Computed values

- Hf2CN (P-3m1), Zr substituting for Hf, 1 in 18: DFT-r2SCAN average DOS within approximately ±0.4 eV of the Fermi level 0.271 states/eV per atom
- In4Se3S (Cm, no. 8), two-dimensional (2D) nanosheet, thickness 1 layer: HSE06@PBE (remark: doubtful) VBM depth below vacuum 6.43 eV
- MgAl4 (P-1), (010) surface, 9.4 Å film: DFT (LDA) (remark: doubtful: it includes the strain energy of another functional's geometry) surface energy σ 1.06 J m-2
- full-Heusler FeCo2In, Pt_Co center, sublattice concentration 1/16: DFT-PBEsol a 5.919 angstrom, average bond length at the dopant site (8 nearest neighbors) 2.638 angstrom, atomic volume change ΔΩ/Ω_0 1.797 %
- (001)-oriented beta-Li2SO4 surface (P21/c, no. 14), 8.0 Å thick film: r2SCAN+D4 VBM depth below vacuum 7.36 eV
- CaZrCo4Si4 (C2/m): DFT-PBEsol a 10.32 angstrom, b lattice parameter 3.783 angstrom, c-axis lattice parameter 7.547 angstrom, mass per unit volume 5.798 g/cc, average distance from each atom to its closest neighbor 2.353 angstrom, β (conventional cell) 111.3 deg
- Si2GeSn (P-6m2), Pb substituting for Sn, 1 in 8: DFT (LDA) average DOS within approximately ±0.4 eV of the Fermi level 0.125 states/eV per atom
- HfTi5N6 (P-1), O substituting for N (next to 2 Hf and 4 Ti), 1 in 12: DFT-PBEsol energy of substitution -1.43 eV
- AlIn3P2AsSb (Pm, no. 6): DFT-r2SCAN (remark: doubtful: the gap is so narrow that the bands may be crossed or inverted) theoretical VBM–CBM gap 0.09 eV
- (0001)-oriented A-type Y2O3 surface, 17.3 Å thick film: DFT-PBEsol theoretical smallest valence-to-conduction band gap at the same k-point 4.258 eV [experimental value: bulk Y2O3 (cubic, Ia-3): band gap 5.6 eV]
- (010)-oriented TiIrO4 surface (Cmmm, no. 65), 6.5 Å thick film: DFT-PBE surface energy σ 0.76 J m-2
- (11-20)-oriented Al2PAs surface (R3m, no. 160), 5.9 Å thick film: PBEsol+D3(BJ) conduction band minimum below the vacuum level 5.16 eV